Calculated properties

compound	system	theory	remark	free-surface segregation energy from a substitutional site in bulk Ru (negative if bound) (solute left where the cleavage finds it) [eV]
Ag at the (11-21)[1-100] symmetric tilt grain boundary in hcp Ru	one solute atom per 0.84 nm²	r²SCAN	not checked against measurements; the host has moments that may be an artifact	-2.46